Computed values

PET-OMat-S (machine-learned potential) gives a substitutional Ni impurity at the Co site (Ni_Co) in orthorhombic Fe5CoPt4 [Pmmm] (1/4 substitution) a substitutional energy of -0.2 eV.

hybrid DFT (HSE06) gives a substitutional Sn impurity at the Zn site (Sn_Zn) in trigonal Mg3Y3AgCuZn [P3] (1/6 substitution) a substitutional energy of -1.3 eV.

vdW-DF-cx gives a substitutional Na impurity at the Si site (Na_Si) in zinc blende Si0.5Ge0.5 (1/27 substitution) (remark: doubtful: it includes the strain energy of another functional's geometry) a substitutional energy of 2.3 eV.

r²SCAN+SOC predicts that a substitutional Au impurity at the Mo site (Au_Mo) in Chevrel-phase Mo3Te4 (1/12 substitution) (remark: doubtful: it includes the strain energy of another functional's geometry) has a substitutional energy of 1.3 eV.

SOGGA11 gives a substitutional Sr impurity at the Zr site (Sr_Zr) in lakargiite (calcium zirconate) (1/8 substitution) (remark: doubtful: it includes the strain energy of another functional's geometry) a substitutional energy of 8.6 eV.

DFT (PBEsol) gives a substitutional Bi impurity at the In site (Bi_In) (6-fold site) in trigonal Pt2In3 [P-3m1] (1/18 substitution) a substitutional energy of 1.2 eV.

hybrid DFT (HSE06) gives a substitutional N impurity at the C site (N_C) (next to 1 Ti and 3 W) in trigonal WTiSiC3 [P3m1] (1/12 substitution) a substitutional energy of -1.8 eV.

r²SCAN+rVV10 predicts that a substitutional Ti impurity at the Bi site (Ti_Bi) in rhombohedral GeBi2Te4 [R-3m] (1/8 substitution) has a substitutional energy of -1.0 eV.

TPSS gives a substitutional Ga impurity at the Sb site (Ga_Sb) in hexagonal Pd2InSb [P-6m2] (1/8 substitution) (remark: doubtful: it includes the strain energy of another functional's geometry) a substitutional energy of 0.0 eV.

DFT (r2SCAN) gives a substitutional Sb impurity at the Si site (Sb_Si) in trigonal LaGa2Si2 [P-3m1] (1/18 substitution) a substitutional energy of -0.2 eV.

TM gives a substitutional Ag impurity at the Mg site (Ag_Mg) in tetragonal MgLaPt [P4/nmm] (1/8 substitution) (remark: doubtful: it includes the strain energy of another functional's geometry) a substitutional energy of 0.1 eV.

MS-B86bl gives a substitutional Te impurity at the S site (Te_S) in rhombohedral ordered Cs2S0.5Se0.5 [R-3m] (1/4 substitution) (remark: doubtful: it includes the strain energy of another functional's geometry) a substitutional energy of -0.1 eV.

optPBE-vdW gives a substitutional In impurity at the Al site (In_Al) in orthorhombic HfRhAl [Pnma] (1/8 substitution) (remark: doubtful: it includes the strain energy of another functional's geometry) a substitutional energy of 1.2 eV.

r²SCAN+rVV10 gives a substitutional vanadium impurity at the Ti site in tetragonal TiNbCo5Al [P4/mmm] (1/4 substitution) a substitutional energy of 0.8 eV.

DFT (r2SCAN) gives Zn substituting for Pd in Pt2PdNi6 [P42/mnm] (1 in 4) a substitutional energy of -0.6 eV.

hybrid DFT (HSE06) predicts that a substitutional La impurity at the Nb site (La_Nb) in hexagonal Nb3S4 [P6_3/m] (1/12 substitution) has a substitutional energy of -0.4 eV.

MACE-MPA-0 (machine-learned potential) gives a substitutional Ga impurity at the Sn site (Ga_Sn) in orthorhombic calcium orthostannate [Pbam] (1/8 substitution) a substitutional energy of 0.8 eV.

GAM predicts that a substitutional Rh impurity at the Nb site (Rh_Nb) (8-fold site) in Mn5Si3-type pentaniobium trisilicide (1/20 substitution) has a substitutional energy of 0.4 eV.

mBEEF predicts that a substitutional Sn impurity at the Sb site (Sn_Sb) (site 1 of 3) in monoclinic In2Al2PSb3 [Pm] (1/12 substitution) (remark: doubtful: it includes the strain energy of another functional's geometry) has a substitutional energy of 0.8 eV.

vdW-DF2 gives a substitutional Br impurity at the S site (Br_S) in cubic WSTe [F-43m] (1/16 substitution) (remark: doubtful: it includes the strain energy of another functional's geometry) a substitutional energy of 1.0 eV.

DFT (r2SCAN) gives S substituting for O (next to 1 Ga and 3 Sn) in CuSn2GaO4 [C2/m] (1 in 16) a substitutional energy of 3.2 eV.

DFT (r2SCAN) predicts that a substitutional Al impurity at the Ge site (Al_Ge) (site 3 of 10) in monoclinic Ge10Si5C [Pm] (1/20 substitution) has a substitutional energy of -0.1 eV.

PET-OMat-S (machine-learned potential) predicts that a substitutional In impurity at the Cu site (In_Cu) in hexagonal CuCNS [P6_3mc] (1/18 substitution) has a substitutional energy of 0.8 eV.

DFT-LDA predicts that Sb substituting for Se in Ag3NO3Se [R3c] (1 in 4) (remark: doubtful: it includes the strain energy of another functional's geometry) has a substitutional energy of -0.8 eV.

DFT (r2SCAN) predicts that a substitutional Co impurity at the Ni site (Co_Ni) (site 2 of 2) in tetragonal Ni2AgCuIn8 [P422] (1/4 substitution) has a substitutional energy of 0.7 eV.

MACE-MPA-0 (machine-learned potential) predicts that Pt at a substitutional site (Pt_Ti) (14-fold site) in omega-titanium (1/36 substitution) has a substitutional energy of -1.6 eV.

OFR2 gives a substitutional Ag impurity at the Ir site (Ag_Ir) (site 3 of 3) in monoclinic W2Ru3Ir3 [Pm] (1/12 substitution) (remark: doubtful: it includes the strain energy of another functional's geometry) a substitutional energy of 2.2 eV.

r²SCAN+D3(BJ)-ATM gives Ag substituting for Sn in cubic BaSnO3 [Pm-3m] (1 in 7) a substitutional energy of 7.2 eV.

HSE06+D3(BJ) gives a substitutional Bi impurity at the Zr site (Bi_Zr) in orthorhombic zirconium pentatelluride [Cmcm] (1/6 substitution) (remark: doubtful) a substitutional energy of 4.3 eV.

DFT (PBEsol) gives a substitutional Al impurity at the Sn site (Al_Sn) in triclinic Sn2GeTe4 [P-1] (1/10 substitution) a substitutional energy of -0.3 eV.

DFT-LDA gives a substitutional Rh impurity at the Ag site (Rh_Ag) in L12 Pt3Ag [Pm-3m] (1/8 substitution) (remark: doubtful: it includes the strain energy of another functional's geometry) a substitutional energy of -0.2 eV.

DFT (PBEsol) predicts that a substitutional P impurity at the O site (P_O) (site 1 of 6) in monoclinic CoI2O6 [P2_1] (1/24 substitution) has a substitutional energy of 3.3 eV.